DFT results

Task: estimate the HSE06-D3(BJ)//r²SCAN+rVV10 with a ωB97M-V cluster correction result for the etch step (*O)3SiF + CF4(g) → (*O)2SiF2 + *OCF3 (CF4 breaking the Si-O back bond) on amorphous SiO2 with 4.1 F per nm² (at the Si that starts bonded to F at 1.56, O at 1.61, O at 1.62 and O at 1.64 Å, whose 1.64 Å bond breaks, 1.45 nm² cell) (remark: r2SCAN+rVV10 missed its lab check on barriers; one patch of a glass that a learned potential made; one site of one small amorphous model; the surface is metastable, as it has a lower form).
Answer: activation energy from the adsorbed state 3.57 eV, transition-state energy minus the sum of the isolated reactant energies 3.32 eV, reverse activation energy 4.63 eV and overall activation energy (maximum energy increase from any state to any subsequent state) 3.57 eV